Q: What does hybrid DFT (HSE06) give for CsCuMgTe2 in I-4m2?
A: The computed bandgap is 2.76 eV.

Q: What does DFT (r2SCAN) give for orthorhombic Ir2Ga2Ge in Pbcn?
A: The volume is 15.5 Å³/atom.

Q: What does HSE06 with spin-orbit coupling give for orthorhombic BaPb2S3 in Immm?
A: The computed bandgap is 1.48 eV.

Task: estimate the r2SCANh result for triclinic Ag7Ga8MoTe4S12 in P1.
Answer: E_form -0.51 eV atom⁻¹

Task: estimate the DFT (r2SCAN) result for Zr15Ni16Sn16Sb in I-43m (remark: the magnetic order is undecided).
Answer: site magnetic moment (max.) 0.11 μB, net magnetization 0.01 T and magnitude of the spin polarisation P at the Fermi energy 0.00 %

Task: estimate the r2SCAN+rVV10 result for tetragonal Sc4SbTe3 in I4/mmm.
Answer: density 5.65 g/cc, energy above the convex hull of competing phases 50 meV/atom, cohesive energy (E_coh) 4.67 eV atom⁻¹ and N(E_F) 0.58 per eV per atom

Q: What does learned potential, on a structure that it relaxed and DFT didn't give for the (010) surface of Pd5Se4 in P21/c (slab: large)?
A: The MLIP adsorption energy of C (MLIP-relaxed structure, no DFT relaxation) is 4.05 eV, the CH3 adsorption energy E_ads by machine-learned force field (MLFF-optimised geometry, not re-optimised with DFT) is 0.85 eV and the MLIP-predicted ΔE_C* − ΔE_CH3* on a structure relaxed with the MLIP only is 3.21 eV.

Task: estimate the DFT (r2SCAN) result for Sr19SiO20 in P21.
Answer: net magnetization 0.00 μB per atom

Task: estimate the r2SCAN, with faces that a learned potential relaxed and DFT didn't result for Rh6PdHg3Ga6 in P4/mmm.
Answer: energy of formation of a 5 nm nanocrystal based on surface slabs optimised with an ML potential instead of DFT -0.357 eV atom⁻¹

Task: estimate the r2SCAN+rVV10 result for trigonal La9C48O8 in P-3m1.
Answer: bulk modulus K 150 GPa

Task: estimate the DFT (r2SCAN) result for a (010)-oriented orthorhombic MgZr2N3 surface in Pnma.
Answer: surface energy σ 1.43 J/m2

Q: What does DFT (r2SCAN) give for hexagonal CaTi36Si17N18 in P-6m2?
A: The bulk modulus K is 184 GPa.

Q: What does r2SCAN+rVV10 give for a (0001)-oriented rhombohedral CoZr16Br31 surface in R3m?
A: The surface energy σ is 0.15 J/m2.

Q: What does DFT (r2SCAN) give for the (11-21) surface of Fe6Si2P in P-62m (slab: large)?
A: The adsorption energy E_ads of F at the r2SCAN level is -1.23 eV.

Q: What does DFT (r2SCAN) give for a (10-14)-oriented rhombohedral Zr5Si2C2N6 surface in R-3m?
A: The surface energy σ is 2.04 J/m2.

Task: estimate the DFT (r2SCAN) result for Fe2AlSi in Fm-3m (remark: the magnetic order is undecided).
Answer: net magnetization 0.09 μB per atom

Task: estimate the DFT (r2SCAN) result for orthorhombic HoPdSb in Pnma.
Answer: shear modulus G 42 GPa and Young's modulus 110 GPa

Task: estimate the DFT (r2SCAN) result for La2BeO4 in I4/mmm.
Answer: density 6.81 g/cc, energy above the convex hull of competing phases 146 meV/atom and cohesive energy (E_coh) 6.62 eV atom⁻¹

In the lab, AcBr3 (P63/m) shows a density of 5.85 g/cm³ (298 K).
Task: estimate the r2SCAN+rVV10 result for hexagonal actinium tribromide in P6_3/m.
Answer: density 5.82 g/cc, energy above the convex hull of competing phases -432 meV/atom and cohesive energy (E_coh) 4.46 eV atom⁻¹

Task: estimate the G0W0 from r2SCAN result for TmAgSe2 in Pnma (start: r²SCAN, carriers: holes) (remark: without spin-orbit coupling).
Answer: assured hole density-of-states effective mass (G0W0) 1.50 m₀, N_v*K* (holes, G_0W_0) 3.0 and assured hole Fermi-surface complexity factor N_v*K* at the G₀W₀ level 3.0

Task: estimate the hybrid DFT (HSE06) result for tetragonal AgAlSiS4 in I-4.
Answer: computed lowest direct bandgap 4.30 eV, computed band gap with SOC 3.99 eV, density 3.09 g/cc and energy above the convex hull of competing phases 20 meV/atom

Q: What does DFT (r2SCAN) give for K3WO5 in R-3m?
A: The volume is 20.5 Å³/atom.

Task: estimate the r2SCAN+rVV10 result for cubic Na2Ba2Te3 in I2_13.
Answer: volume 37.0 Å³/atom

Q: What does r2SCAN+U give for sarcopside-type nickel(II) phosphate (remark: the magnetic order is undecided)?
A: The net magnetization is 0.15 μB per atom.